First-principles data

With r²SCAN on HSE06 geometries, we obtain for Pd on Ga's site in β-Ga2O3 (C2/m) (charge 0, spin 1/2, on the Ga site with 6 O at a mean 2.00 Å, about C1 symmetry, nucleus: O with 2 Ga at 1.84 to 1.95 Å and 1 Pd at 2.02 Å, 2.02 Å from the atom with the most spin) (remark: in a test radical the isotropic part was over 25% off the all-electron value) an isotropic hyperfine interaction with the oxygen-17 nucleus of -24.2 MHz and a ¹⁷O dipolar hyperfine coupling T (A∥ = a_iso + 2T) of -5.02 MHz.